Calculated properties

PBEsol, from the optical spectrum predicts that V2CoNi (P4/mmm, #123) (wavelength: 1000, thickness: 10) has a plasma energy of the free electrons of 6.00 eV.